First-principles data

## ordered Sc<sub>0.5</sub>In<sub>0.5</sub>N (space group R3m, no. 160), (0001) in-plane biaxial strain of +1.6%
MACE-MPA-0+D3(BJ) (machine-learned potential) results
energy relative to the unstrained cell: 5.610 meV/atom
mean in-plane stress, positive in tension: 3.674 GPa

## boron nitride (space group Fmm2, no. 42), (010) in-plane biaxial strain of -1%
vdW-DF-cx results
energy relative to the unstrained cell: 6.412 meV/atom
mean in-plane stress, positive in tension: -12.01 GPa

## tetragonal platinous sulfide, ε_[001] = +0.5%, uniaxial
SevenNet-0 (machine-learned potential) results
energy relative to the unstrained cell: 0.179 meV/atom
uniaxial stress, positive in tension: 0.618 GPa

## tetragonal yttrium dicarbide, shear strain of +2.25% between the [001] and [100] directions
MACE-MPA-0 (machine-learned potential) results
energy relative to the unstrained cell: 0.170 meV/atom
shear stress: 0.175 GPa

## H2CdO2 (space group P-3m1), -2.4% biaxial strain in the (0001) plane
LDA results
energy relative to the unstrained cell: 6.109 meV/atom
mean in-plane stress, positive in tension: -4.142 GPa

## tantalum(III) nitride (space group P-62m, no. 189), shear strain of +1.5% between the [11-20] and [1-100] directions
PET-OMat-S (machine-learned potential) results
energy relative to the unstrained cell: 1.396 meV/atom
shear stress: 2.437 GPa

## α-anhydrous beryllium sulfate, (001) in-plane biaxial strain of -2%
SevenNet-l3i5 (machine-learned potential) results
energy relative to the unstrained cell: 1.397 meV/atom
mean in-plane stress, positive in tension: -0.915 GPa

## GeSi3 (space group P-4m2), +3% shear strain between [110] and [001]
GFN1-xTB (tight binding) results
energy relative to the unstrained cell: 3.332 meV/atom
shear stress: 1.578 GPa

## zinc-blende aluminium arsenide, ε_[001] = +3%, uniaxial
SevenNet-0 (machine-learned potential) results
energy relative to the unstrained cell: 4.344 meV/atom
uniaxial stress, positive in tension: 1.980 GPa

## tetragonal germanium(IV) oxide, (001) in-plane biaxial strain of +3%
PBE results
energy relative to the unstrained cell: 13.89 meV/atom
mean in-plane stress, positive in tension: 7.472 GPa

## BaCu2S2 (space group I4/mmm), +1% biaxial strain in the (001) plane
PBEsol results
energy relative to the unstrained cell: 1.380 meV/atom
mean in-plane stress, positive in tension: 1.278 GPa

## galena (lead monosulfide) (space group Fm-3m, no. 225), +3% (001) biaxial strain, out-of-plane dimension fixed
PBEsol results
energy relative to the unstrained cell: 20.81 meV/atom
mean in-plane stress, positive in tension: 4.032 GPa